DFT results

Task: estimate the HSE result for Cu9 La1 Sr2 (C2/m).
Answer: density of states within about 0.4 eV of the Fermi energy 0.416 states/eV per atom